Calculated properties

At the HSEsol level, SrH2 (strontium hydride) (R-3m) shows a magnetization M of 0.00 μB per atom. At the r2SCAN meta-GGA level, BiAlO4 (bismuth aluminum oxide) (I4_1md) shows a magnetization M of 0.00 μB per atom. At the r2SCAN meta-GGA level, Ca4MgSe3F4 (R-3m) shows a magnetization M of 0.00 μB per atom. According to HSEsol, Cs2NaTlF6 (cesium sodium thallium fluoride) (Fm-3m) has a magnetization M of 0.00 μB per atom. According to r2SCAN meta-GGA, Tl4CdTe3 (thallium cadmium telluride) (I4/mcm) has a magnetization M of 0.00 μB per atom. At the HSEsol level, KMg4P3 (potassium magnesium phosphide) (R-3m) shows a magnetization M of 0.00 μB per atom. According to r2SCAN meta-GGA, K2NaLaAs2 (potassium sodium lanthanum arsenide) (Ibam) has a magnetization M of 0.00 μB per atom. At the r2SCAN meta-GGA level, Eu(OH)2 (P-3m1) (remark: the magnetic order is undecided) shows a magnetization M of 1.40 μB per atom. At the r2SCAN+rVV10 level, MnNbO4 (manganese niobium oxide) (I4_1md) shows a magnetization M of 0.67 μB per atom. At the r2SCAN meta-GGA level, the Y-Co-In compound Y2Co3In (P6_3/mmc) shows a magnetization M of 0.66 μB per atom. At the r2SCAN meta-GGA level, Na2AgI4 (sodium silver iodide) (C2/m) shows a magnetization M of 0.00 μB per atom. At the r2SCAN meta-GGA level, Sr2Cu3As4 (P-4m2) shows a magnetization M of 0.00 μB per atom.